First-principles data

## Tl2MnO4 (space group C2/m)
r²SCAN+rVV10 results
enthalpy of formation: -1.25 eV atom⁻¹

## F1 Pr1 S1 (space group P4/nmm, tetragonal)
DFT-r2SCAN results
enthalpy of formation: -3.37 eV atom⁻¹

## H6 Na1 Pd3 (space group Cmmm, orthorhombic)
DFT-r2SCAN results
enthalpy of formation: -0.13 eV atom⁻¹

## I1 La2 Ni2 (space group P6₃/mmc, hexagonal)
r²SCAN+rVV10 results
enthalpy of formation: -0.76 eV atom⁻¹